Computed values

Task: estimate the r²SCAN with semicore states result for an In atom (bonded to 5 O at 2.02 to 2.24 Å) in amorphous In-Ga-O with In:Ga = 3:1 (quenched sample no. 6, free of defects) (remark: such values missed their lab check, which had only other elements; a learned potential made the glass).
Answer: ¹¹⁵In quadrupolar coupling constant C_Q 346 MHz

Task: estimate the r²SCAN with a full core hole result for an O atom (neighbours Ga at 1.83 Å (which has 4 O), Zn at 1.98 Å (4 O), In at 2.08 Å (5 O)) in non-crystalline InGaZnO<sub>4</sub> formed by cooling at 270 kelvin per picosecond (no defects, quench no. 8, restructured to lower energy, spectral broadening 1 eV, energy calibration based on the experimental peak position of ZnO) (remark: such values missed their lab check; a learned potential made the glass).
Answer: O K-edge onset energy (σ = 0.25 Mb) 531.78 eV, intensity-weighted mean energy of the O K-edge absorption (528–548 eV) 538.76 eV, photon energy of the 1st of 3 absorption maxima at the oxygen K edge 534.2 eV, absorption peak position E<sub>peak</sub> at the O K edge (peak 2 of 3) 539.1 eV and O K-edge photoabsorption peak location (no. 3 of 3) 543.9 eV

Q: What does G0W0@ωB97X-D3(BJ)//ωB97X-D3(BJ) give for gaseous SiMe3(dmp) (name: (3-dimethylaminopropyl)trimethylsilane)?
A: The binding energy of occupied level 13 counted down from the HOMO, degenerate levels counted once is 15.5 eV, the binding energy of occupied level 14 counted down from the HOMO, degenerate levels counted once is 16.1 eV, the binding energy of occupied level 15 counted down from the HOMO, degenerate levels counted once is 16.3 eV and the binding energy of occupied level 16 counted down from the HOMO, degenerate levels counted once is 18.7 eV.

Task: estimate the rev-vdW-DF2 result for the reaction Co(iPr-amd)2* → Co(iPr-amd)* + iPr-amd* on Si-terminated CoSi2(111) precovered with 5.4 Cl per nm² (1.49 nm² cell, iPr-amd: N,N'-diisopropylacetamidinate) (remark: this method missed its lab check on clean surfaces' barriers; includes a transfer of charge that depends on the cell, and is probably overstated; a lower path may have been missed).
Answer: intrinsic activation energy of the surface step, from the adsorbed reactant 2.33 eV